Task: estimate the DFT-PBEsol result for tetragonal Cl8F2In4TiV [#139].
Answer: calculated VBM–CBM gap 0.00 eV

Q: What does DFT (r2SCAN) give for the (11-20) rhombohedral BaGePd2 surface [#166] (8.7 Å thin film)?
A: The calculated VBM–CBM gap is 0.00 eV.